[PBE+D3] Bi1 Sb1 Se1 Te2 in Pm, monoclinic, ultrathin sheet, 1L nanosheet (remark: doubtful): CBM depth below vacuum = 4.16 eV